1. alpha-SnO, Sn vacancy complexed with Sn-site Y, charge state -1: r²SCAN (remark: such values missed their lab check, which had only other elements) Sn 3d binding energy shift relative to defect-free bulk in the initial-state approximation (single atom 2.2 Å from the defect centre) -0.54 eV, Sn 3d binding energy shift relative to defect-free bulk in the initial-state approximation (single atom 2.6 Å from the defect centre) -0.28 eV, Sn 3d binding energy shift relative to defect-free bulk in the initial-state approximation (single atom 3.8 Å from the defect centre) -0.15 eV, Sn 3d binding energy shift relative to defect-free bulk in the initial-state approximation (single atom 3.9 Å from the defect centre) -0.16 eV, Sn 3d binding energy shift relative to defect-free bulk in the initial-state approximation (single atom 4.5 Å from the defect centre) -0.42 eV